Crystal, Symmetry, Method, Density of states within about 0.2 eV of the Fermi energy [states/eV per atom], Fermi velocity averaged over the Fermi surface [10⁵ m/s]
RuMo2Ti, Immm, HSE06, 0.479, 6.938